{"formula": "Cu2InSbO6", "sg": "R3", "xc": "PET-OMat-S (machine-learned potential)", "elastic constant C11 [GPa]": 152.4, "elastic constant C12 [GPa]": 216.2, "elastic constant C13 [GPa]": 107.2, "elastic constant C33 [GPa]": 205.4, "elastic constant C44 [GPa]": -54.50}
{"formula": "tetragonal NbAu2", "sg": "I4/mmm, no. 139", "xc": "PBEsol", "remark": "doubtful: the cell is unstable against strain in DFT", "elastic constant C11 [GPa]": 187.8, "elastic constant C12 [GPa]": 228.9, "elastic constant C13 [GPa]": 171.9, "elastic constant C33 [GPa]": 283.2, "elastic constant C44 [GPa]": 98.42}
{"formula": "tetragonal Sr2BaBN3", "sg": "P4/mmm, no. 123", "xc": "PBEsol", "elastic constant C11 [GPa]": 116.2, "elastic constant C12 [GPa]": 39.37, "elastic constant C13 [GPa]": 35.81, "elastic constant C33 [GPa]": 154.0, "elastic constant C44 [GPa]": -4.85}
{"formula": "rhombohedral NaReCl6", "sg": "R-3, no. 148", "xc": "PET-OMat-S (machine-learned potential)", "elastic constant C11 [GPa]": 4.78, "elastic constant C12 [GPa]": 1.50, "elastic constant C13 [GPa]": 3.19, "elastic constant C33 [GPa]": 27.02, "elastic constant C44 [GPa]": 1.94}
{"formula": "tetragonal ZnTa2S6", "sg": "P42/mnm, no. 136", "xc": "PBEsol", "remark": "doubtful: the cell is unstable against strain in DFT", "elastic constant C11 [GPa]": -921.2, "elastic constant C12 [GPa]": 1122, "elastic constant C13 [GPa]": 71.49, "elastic constant C33 [GPa]": 165.9, "elastic constant C44 [GPa]": 38.53}
{"formula": "tetragonal CaHgF4", "sg": "P4/mmm, no. 123", "xc": "SevenNet-0 (machine-learned potential)", "elastic constant C11 [GPa]": 105.7, "elastic constant C12 [GPa]": 81.64, "elastic constant C13 [GPa]": 49.55, "elastic constant C33 [GPa]": 126.0, "elastic constant C44 [GPa]": -153.0}
{"formula": "rhombohedral PdPbBr6", "sg": "R-3m, no. 166", "xc": "PBEsol", "elastic constant C11 [GPa]": 8.68, "elastic constant C12 [GPa]": 5.30, "elastic constant C13 [GPa]": 7.61, "elastic constant C33 [GPa]": 43.18, "elastic constant C44 [GPa]": 10.25}
{"formula": "tetragonal Pd3CuIn2", "sg": "P4/mmm, no. 123", "xc": "MACE-MPA-0 (machine-learned potential)", "elastic constant C11 [GPa]": 118.8, "elastic constant C12 [GPa]": 119.7, "elastic constant C13 [GPa]": 107.5, "elastic constant C33 [GPa]": 150.1, "elastic constant C44 [GPa]": 54.69}
{"formula": "cubic La2InGe", "sg": "Fm-3m, no. 225", "xc": "SevenNet-0 (machine-learned potential)", "remark": "doubtful: the cell is unstable against strain in DFT", "elastic constant C11 [GPa]": 45.87, "elastic constant C12 [GPa]": 46.15, "elastic constant C44 [GPa]": 3.48}
{"formula": "tetragonal CuCoPd2As2", "sg": "P-4m2, no. 115", "xc": "PBEsol", "remark": "doubtful: the cell is unstable against strain in DFT", "elastic constant C11 [GPa]": 188.1, "elastic constant C12 [GPa]": 143.0, "elastic constant C13 [GPa]": 145.3, "elastic constant C33 [GPa]": 251.7, "elastic constant C44 [GPa]": -81.03}
{"formula": "cubic KTl2AlF6", "sg": "Fm-3m, no. 225", "xc": "SevenNet-l3i5 (machine-learned potential)", "remark": "doubtful: the cell is unstable against strain in DFT", "elastic constant C11 [GPa]": 76.30, "elastic constant C12 [GPa]": 23.17, "elastic constant C44 [GPa]": -0.67}
{"formula": "trigonal RbAgPtF6", "sg": "P312, no. 149", "xc": "PET-MAD-S 1.6+D3(BJ) (machine-learned potential)", "elastic constant C11 [GPa]": 41.37, "elastic constant C12 [GPa]": 39.25, "elastic constant C13 [GPa]": 19.49, "elastic constant C33 [GPa]": 21.17, "elastic constant C44 [GPa]": 12.23}
{"formula": "rhombohedral NaLiSe", "sg": "R-3m, no. 166", "xc": "PBEsol", "elastic constant C11 [GPa]": 63.27, "elastic constant C12 [GPa]": 15.96, "elastic constant C13 [GPa]": 5.89, "elastic constant C33 [GPa]": 47.09, "elastic constant C44 [GPa]": -0.44}
{"formula": "NbAg2Cu", "sg": "P4/mmm", "xc": "PBEsol", "remark": "doubtful: the cell is unstable against strain in DFT", "elastic constant C11 [GPa]": 140.4, "elastic constant C12 [GPa]": 167.8, "elastic constant C13 [GPa]": 111.7, "elastic constant C33 [GPa]": 182.4, "elastic constant C44 [GPa]": 42.37}
{"formula": "tetragonal Ta2ZrC2Si", "sg": "I4mm, no. 107", "xc": "PET-MAD-S 1.6 (machine-learned potential)", "remark": "doubtful: the cell is unstable against strain in DFT", "elastic constant C11 [GPa]": 384.3, "elastic constant C12 [GPa]": 154.5, "elastic constant C13 [GPa]": 97.01, "elastic constant C33 [GPa]": 184.5, "elastic constant C44 [GPa]": -63.90}
{"formula": "orthorhombic NbAuAg", "sg": "Cmme, no. 67", "xc": "SevenNet-0 (machine-learned potential)", "remark": "doubtful: it relaxed to a cell whose proportions differ from the given one's by over 8%", "elastic constant C11 [GPa]": 99.58, "elastic constant C12 [GPa]": 108.2, "elastic constant C13 [GPa]": 106.7, "elastic constant C33 [GPa]": 120.2, "elastic constant C44 [GPa]": 24.66}
{"formula": "trigonal NaScSSe", "sg": "P3m1, no. 156", "xc": "PET-OMat-S (machine-learned potential)", "remark": "doubtful: the cell is unstable against strain in DFT", "elastic constant C11 [GPa]": 82.12, "elastic constant C12 [GPa]": 26.03, "elastic constant C13 [GPa]": 26.39, "elastic constant C33 [GPa]": 87.86, "elastic constant C44 [GPa]": -7.52}
{"formula": "rhombohedral NaLaO2", "sg": "R3m, no. 160", "xc": "PBEsol", "remark": "doubtful: the cell is unstable against strain in DFT", "elastic constant C11 [GPa]": 135.4, "elastic constant C12 [GPa]": 77.43, "elastic constant C13 [GPa]": 7.39, "elastic constant C33 [GPa]": 102.4, "elastic constant C44 [GPa]": -101.5}
{"formula": "tetragonal MgZnCdSnSe4", "sg": "I-4, no. 82", "xc": "LDA", "remark": "doubtful: the cell is unstable against strain in DFT", "elastic constant C11 [GPa]": 59.96, "elastic constant C12 [GPa]": 46.82, "elastic constant C13 [GPa]": 48.46, "elastic constant C33 [GPa]": 62.19, "elastic constant C44 [GPa]": -21.14}
{"formula": "tetragonal Li3Te2", "sg": "P4mm, no. 99", "xc": "PBEsol", "remark": "doubtful: the cell is unstable against strain in DFT", "elastic constant C11 [GPa]": 9.78, "elastic constant C12 [GPa]": 46.56, "elastic constant C13 [GPa]": 9.82, "elastic constant C33 [GPa]": 39.85, "elastic constant C44 [GPa]": 4.90}
{"formula": "rhombohedral SrPdBr6", "sg": "R-3m, no. 166", "xc": "rev-vdW-DF2", "elastic constant C11 [GPa]": 13.39, "elastic constant C12 [GPa]": 7.16, "elastic constant C13 [GPa]": 18.38, "elastic constant C33 [GPa]": 53.17, "elastic constant C44 [GPa]": 19.42}
{"formula": "tetragonal Ni2Co3", "sg": "I4/mmm, no. 139", "xc": "EAM (force field)", "elastic constant C11 [GPa]": 153.1, "elastic constant C12 [GPa]": 180.2, "elastic constant C13 [GPa]": 157.4, "elastic constant C33 [GPa]": 189.7, "elastic constant C44 [GPa]": 113.0}
{"formula": "tetragonal Rh2PtAl3", "sg": "P4/mmm, no. 123", "xc": "PBEsol", "remark": "doubtful: the cell is unstable against strain in DFT", "elastic constant C11 [GPa]": 192.2, "elastic constant C12 [GPa]": 275.6, "elastic constant C13 [GPa]": 152.6, "elastic constant C33 [GPa]": 334.7, "elastic constant C44 [GPa]": 106.6}
{"formula": "tetragonal Y2TiMoO8", "sg": "I-4, no. 82", "xc": "PBEsol", "remark": "doubtful: the cell is unstable against strain in DFT", "elastic constant C11 [GPa]": 246.0, "elastic constant C12 [GPa]": 129.5, "elastic constant C13 [GPa]": 84.54, "elastic constant C33 [GPa]": 216.9, "elastic constant C44 [GPa]": 29.29}